DFT results

compound, case, functional, shortest bond from adsorbate Rh to surface Rh [Å]
Rh adatom on O-precovered Rh(111) (11.9 O/nm²), 1.01 nm² cell, rev-vdW-DF2, 2.42